Computed values

compound, space group, theory, result
mullite-type Bi2Fe2Ga2O9, -, r2SCAN+U shifted to the HSE06 gap, refractive index at 589 nm for light polarized along a 2.16; refractive index at 589 nm for light polarized along b 2.18; n_c(589 nm) 2.16
NNb2O5Y, "P1, No. 1", r2SCAN shifted to the HSE06 gap, "n (λ = 589 nm, E at 33° to b) 2.30; index of refraction at 589 nm along a principal axis tilted 29° from a 2.38; RI at 589 nm (17° from the c axis) 2.47"
C2H8CaO6P2, "C2/c, No. 15", r2SCAN+rVV10 shifted to the HSE06 gap, "RI (589 nm, ⊥ bc plane) 1.56; refractive index at 589 nm for light polarized along b 1.58; n_c(589 nm) 1.58"
Gd2O7TaY, "Cmcm, No. 63", r2SCAN shifted to the HSE06 gap, refractive index at 589 nm for light polarized along a 2.09; refractive index at 589 nm for light polarized along b 2.08; n_c(589 nm) 2.03
CaF8Li2Rh, "Cmmm, No. 65", r2SCAN shifted to the HSE06 gap, refractive index at 589 nm for light polarized along a 1.56; refractive index at 589 nm for light polarized along b 1.70; n_c(589 nm) 1.60
K4O7Ta2, "C2/m, No. 12", r2SCAN shifted to the HSE06 gap, RI at 589 nm (41° from the c axis) 1.64; refractive index at 589 nm for light polarized along b 1.71; index of refraction at 589 nm along a principal axis tilted 31° from a 1.71
CaFe2(PO4)2, C2/c, r2SCAN+U shifted to the HSE06 gap, refractive index at 589 nm for light polarized along b 1.72; index of refraction at 589 nm along a principal axis tilted 43° from a 1.72; RI at 589 nm (15° from the c axis) 1.74
CaF6In2, "C2/c, No. 15", r2SCAN shifted to the HSE06 gap, refractive index at 589 nm for light polarized along a 1.70; refractive index at 589 nm for light polarized along b 1.71; refractive index at 589 nm normal to the ab plane 1.93
La3ScO6, R-3, r2SCAN shifted to the HSE06 gap, ordinary index n_o at 589 nm (E ⊥ c) 2.00; n_c(589 nm) 1.98
C2H6Ag2N12, "C2/c, No. 15", r2SCAN+rVV10 shifted to the HSE06 gap, refractive index at 589 nm for light polarized along b 1.87; index of refraction at 589 nm along a principal axis tilted 21° from a 2.45; RI at 589 nm (22° from the c axis) 3.31
KAlPo2, I4/mcm, r2SCAN shifted to the HSE06 gap + SOC, ordinary index n_o at 589 nm (E ⊥ c) 3.21; n_c(589 nm) 3.87
As2GaLiRb2, "Ibam, No. 72", r2SCAN+rVV10 shifted to the HSE06 gap, refractive index at 589 nm for light polarized along a 3.21; refractive index at 589 nm for light polarized along b 3.05; n_c(589 nm) 3.39
H5K4Na, "R-3m, No. 166", r2SCAN shifted to the HSE06 gap, ordinary index n_o at 589 nm (E ⊥ c) 1.65; n_c(589 nm) 1.64
AgF5Sn, "C2/c, No. 15", r2SCAN shifted to the HSE06 gap, "RI at 589 nm (4° from the c axis) 1.50; refractive index at 589 nm for light polarized along b 1.52; refractive index (589 nm, nearly ⊥ bc plane) 1.55"
C15H9NO6, "P-1, No. 2", r2SCAN+rVV10 shifted to the HSE06 gap, "index of refraction at 589 nm along a principal axis tilted 60° from a 1.65; RI at 589 nm (31° from the c axis) 2.15; n (λ = 589 nm, E at 21° to b) 2.31"
Ag2AlAuF6, "C2/m, No. 12", r2SCAN shifted to the HSE06 gap, "RI (589 nm, ⊥ bc plane) 1.77; refractive index at 589 nm for light polarized along b 1.85; n_c(589 nm) 2.12"